crystal, case, functional, remark, "common logarithm of the barrier-crossing frequency per free site, in s⁻¹, from the gas at 1 Torr and 400 °C", "common logarithm of the barrier-crossing frequency per free site, in s⁻¹, from the gas at 1 Torr and 600 °C", "common logarithm of the barrier-crossing frequency per free site, in s⁻¹, from the gas at 1 Torr and 800 °C", "common logarithm of the barrier-crossing frequency per free site, in s⁻¹, from the gas at 1 Torr and 1000 °C", "log k (base 10, s⁻¹) referenced to the adsorbed state, T = 400 °C", "log k (base 10, s⁻¹) referenced to the adsorbed state, T = 600 °C"
clean silicon (001) surface with a 2×1 reconstruction, "reaction SiH4(g) → SiH3* + H* (dissociative adsorption) at the two atoms of one dimer (bare Si and bare Si), surface cell area 2.36 nm²", transition-state theory on rev-vdW-DF2//r2SCAN+rVV10, r2SCAN+rVV10 missed its lab check on barriers, 2.8, 2.9, 3.0, 3.1, 9.8, 10.3